{"compound": "trigonal Li₃GdS₃", "space_group": "#162", "method": "hybrid DFT (HSE06)", "calculated lowest direct bandgap [eV]": 3.94, "calculated Eg^SOC [eV]": 3.67}
{"compound": "Al5Sb3Te3", "space_group": "Pmm2", "method": "hybrid DFT (HSE06)", "calculated lowest direct bandgap [eV]": 1.57, "calculated Eg^SOC [eV]": 1.43}
{"compound": "orthorhombic CoTeO₃", "space_group": "#62", "method": "hybrid DFT (HSE06)", "calculated lowest direct bandgap [eV]": 3.86, "mass density [g/cc]": 6.44}
{"compound": "YZnPO", "space_group": "P4/nmm", "method": "hybrid DFT (HSE06)", "calculated lowest direct bandgap [eV]": 2.04, "calculated Eg^SOC [eV]": 2.01}
{"compound": "orthorhombic MgCd₂Se₂S", "space_group": "#36", "method": "hybrid DFT (HSE06)", "calculated lowest direct bandgap [eV]": 2.46}
{"compound": "HgSnS3", "space_group": "P21/m", "method": "hybrid DFT (HSE06)", "calculated lowest direct bandgap [eV]": 1.21, "calculated Eg^SOC [eV]": 1.22}
{"compound": "BaSi2-type BaGe₂", "method": "DFT (r2SCAN)", "calculated lowest direct bandgap [eV]": 0.92, "lab value": "band gap 1.0 eV (orthorhombic)"}
{"compound": "double perovskite Ca₃TeO₆", "method": "hybrid DFT (HSE06)", "calculated lowest direct bandgap [eV]": 5.83}